{"formula": "InTeSe3", "sg": "P21/m", "case": "electrons", "xc": "r2SCAN + SOC", "remark": "The undoped crystal's own electrons and holes change the coefficient by 10 μV/K or more up to 10²⁰ per cm³ at 300 K, up to 10²⁰ at 600 K and up to 10²¹ at 900 K, and the second set's often at heavier doping and lower temperature too. Those values, of which some even have their sign reversed, hang on the overlap, and on giving electrons and holes the same relaxation time. r2SCAN can close a real gap. HSE06 gives these bands no gap", "thermopower at 900 K for a doping level of 1e+18 cm⁻³ [μV K⁻¹]": 18, "thermopower at 900 K for a doping level of 1e+19 cm⁻³ [μV K⁻¹]": 18, "thermopower at 900 K for a doping level of 1e+20 cm⁻³ [μV K⁻¹]": 14, "thermopower at 900 K for a doping level of 1e+21 cm⁻³ [μV K⁻¹]": -16}
{"formula": "BaSe2F10", "sg": "C2/c", "case": "holes", "xc": "r2SCAN + SOC", "thermopower at 900 K for a doping level of 1e+18 cm⁻³ [μV K⁻¹]": 819, "thermopower at 900 K for a doping level of 1e+19 cm⁻³ [μV K⁻¹]": 620, "thermopower at 900 K for a doping level of 1e+20 cm⁻³ [μV K⁻¹]": 422, "thermopower at 900 K for a doping level of 1e+21 cm⁻³ [μV K⁻¹]": 220}